Calculated properties

Q: What does r2SCAN with HSE06 band edges give for lanthanum replacing barium in tetragonal Ba2HfO4 (barium hafnium oxide) (space group I4/mmm) (at the allowed chemical potentials that minimize its formation energy) (remark: further charges may be stable)?
A: The formation energy (charge +1, Fermi level at VBM) is -3.31 eV.

Q: What does r2SCAN give for triclinic Rb6RhF12 (rubidium rhodium fluoride) (space group P-1)?
A: The conduction-band density-of-states effective mass is 18 m0, the conduction band effective density of states Nc at room temperature is 2e+21 per cm³, the separation between the lowest conduction band and the next one of the same spin is 0.00 eV, the spin splitting between the conduction band edges is 0.04 eV, the hole DOS effective mass is 22 m0 and the Nv at room temperature is 2.6e+21 per cm³.

Q: What does r2SCAN with HSE06 band edges give for a missing oxygen atom in trigonal Mg2SiO4 (space group P-3m1) (Wyckoff 6i, x = 0.19, y = 0.81, z = 0.22, growth conditions giving the defect its lowest formation energy) (remark: further charges may be stable)?
A: The formation energy (charge +2, Fermi level at VBM) is -5.14 eV, the formation energy (charge +1, Fermi level at VBM) is -1.61 eV and the formation energy (charge 0, Fermi level at VBM) is 1.78 eV.

Task: estimate the r2SCAN result for the Mössbauer hyperfine parameters of 197Au in tetragonal Sc-Au-In compound ScAuIn2 (space group I4/mmm).
Answer: quadrupolar splitting for Au -0.40 mm/s, principal component of the electric field gradient at the gold site -3.78 ×10²¹ V/m² and (Vxx − Vyy)/Vzz at the Au site 0.00

Q: What does r2SCAN+SOC give for YCrFe11 (space group Imm2)?
A: The orbital moment μL of Y for spins parallel to the c axis is -0.007 μB, the orbital moment μL of Cr for spins parallel to the c axis is -0.023 μB and the Y orbital moment for magnetization along the a axis is -0.006 μB.

Task: estimate the DD-RSH-CAM result for interstitial sulfur in orthorhombic BaPdS2 (barium palladium sulfide) (space group Cmcm).
Answer: (0/2+) defect level above the top of the valence band 0.59 eV and (0/2+) defect level below the bottom of the conduction band 1.36 eV

Task: estimate the r2SCAN result for triclinic Cr2RuSe4 (chromium ruthenium selenide) (space group P-1).
Answer: Néel transition temperature 311 K and slowest magnon speed 30 km s⁻¹

Q: What does r2SCAN give for rhombohedral Cu-Au-Zn compound Cu6AuZn12 (space group R-3)?
A: The principal component of the electric field gradient at the gold site is 2.12 ×10²¹ V/m² and the (Vxx − Vyy)/Vzz at the Au site is 0.00.